- IrMo₇ (No. 200), with the lattice vectors of Ta₇Ir: r²SCAN (remark: doubtful) density of states within about 0.2 eV of the Fermi level 0.810 states/eV per atom
- PtRh₂Zn (No. 139): PBEsol (remark: without LO-TO splitting) highest zone-center phonon 235 cm-1
- AlPt₂TiSr (No. 119): PBEsol elastic constant C33 167.1 GPa, elastic constant C44 36.10 GPa, Poisson's ratio (Hill average) 0.374, longitudinal speed of sound in a polycrystal 4.020 km/s, transverse speed of sound in a polycrystal 1.801 km/s, elastic Debye temperature 223.6 K
- ordered Sn₀.₂Si₀.₈C (No. 44): DD-r2SCANH calculated band gap 1.98 eV
- GaIn₃S₃Se₃ (No. 146), -3% biaxial strain parallel to (0001), zero out-of-plane strain: HSE06 calculated band gap 0.68 eV
- MoTa (No. 67): r²SCAN electron-phonon coupling constant λ 0.392, electrons' mean free path at 300 K 10.20 nm
- InGaAsBi (No. 115), with the lattice vectors of InGaAsSb: PBEsol lowest optical phonon at the zone centre (negative if imaginary) 14.05 cm⁻¹
- NaMgSb (P4/nmm): HSE06 calculated band gap 1.57 eV